With r²SCAN+rVV10, we obtain for Mo(110) slab, initially bare, with N surface coverage of 4.8 atoms per square nanometre (0.84 nm^2 surface supercell) (remark: from a provisional projection) a baseline mean ICOHP per surviving Mo–Mo back bond, prior to modification, surface Mo that goes on to bond 1 added N of -2.27 eV and a ⟨ICOHP⟩ of intact Mo–Mo backbonds, after modification, surface Mo with 1 added N of -2.02 eV.